Formula; Symmetry; Case; Functional; Remark; Formation enthalpy [eV per atom]
C6H4F4Br2As2; P-1, triclinic; -; r2SCAN+D3(BJ)-ATM; -; -0.40
Sn5Ge2C3; R3m, rhombohedral; -; DFT (LDA); -; 0.62
YNi2Ge2; P4/nmm, tetragonal; -; SOGGA11; -; -0.83
KGaSiS4; C2, monoclinic; -; DFT (r2SCAN); -; -0.99
Ba2Ir2Al7Ga; P2/m; -; MACE-MPA-0 (machine-learned potential); -; -0.49
SnZn5Se5Te; P3m1; -; PET-MAD-S 1.6 (machine-learned potential); -; -0.54
Al3B4N4P3; R3m; -; MS-B86bl; doubtful: it includes the strain energy of another functional's geometry; -0.41
CsRbWO4; I-4; -; DFT-PBEsol; -; -2.18
Ag2Cu3CoSn2; Pm, monoclinic; -; r2SCAN-L; doubtful: it includes the strain energy of another functional's geometry; 0.16
Ti3MoB4; R-3m, rhombohedral; -; DFT (r2SCAN); -; -0.45
ordered Rh5Sn0.5Ge2.5; Pm, monoclinic; -; PET-OMAD-S (machine-learned potential); -; -0.51
TiNbAs; P4/nmm; -; DFT-PBEsol; -; -0.53
C22I14; C2/m, monoclinic; -; r2SCAN+D3(BJ); -; 0.36
SrCo4P3; P4/mmm; -; hybrid DFT (HSE06); doubtful: it includes the strain energy of another functional's geometry; -0.49
Ag3NbS3Se; R3m; -; DFT (r2SCAN); -; -0.56
BaAuBi; P6_3/mmc, hexagonal; -; PET-OMAD-S (machine-learned potential); -; -0.77
SrAu4Sb4; I4/m, tetragonal; -; r2SCAN+SOC; doubtful: it includes the strain energy of another functional's geometry; -0.31
Zr4Cu3Ni5Sn4; P-43m; -; r2SCAN+rVV10; -; -0.44
BaCoZnAl; R3m, rhombohedral; -; DFT-PBEsol; -; -0.12
NbPd6Cu; Cmmm, orthorhombic; ordered variant in Cmmm; PET-OMat-S (machine-learned potential); -; -0.27
Mg2AgAlTe4; I-42m, tetragonal; -; r2SCAN+rVV10; -; -0.71
CrNi6Si; P4/mmm, tetragonal; -; DFT (r2SCAN); doubtful: it includes the strain energy of another functional's geometry; -0.18
IrCo2Ni; I4/mmm; -; DFT (r2SCAN); doubtful: a missing or small moment may come from starting with too little spin, or none; 0.19
CaIn2BaCl6; R3, rhombohedral; -; DFT-PBEsol; -; -1.79
MgCrMoO6; Cm, monoclinic; -; DFT-PBEsol; -; -2.07
SnPbSi6C4Ge4; Amm2, orthorhombic; -; DFT-PBEsol; -; 0.35
NaCu2VSe4; P-42m, tetragonal; -; DFT (LDA); doubtful: it includes the strain energy of another functional's geometry; -0.53
ZnSn2O5; C2/c, monoclinic; -; DFT (r2SCAN); -; -1.67
Ga2NP; Pmn2_1, orthorhombic; -; SOGGA11; -; -0.14
Zn2GaBiO6; R3, rhombohedral; -; DFT (r2SCAN); -; -1.49
Y2SnTe4; Cm; -; PET-OMat-S (machine-learned potential); -; -1.08
TaC2; P6/mmm, hexagonal; -; vdW-DF-C09; -; 1.22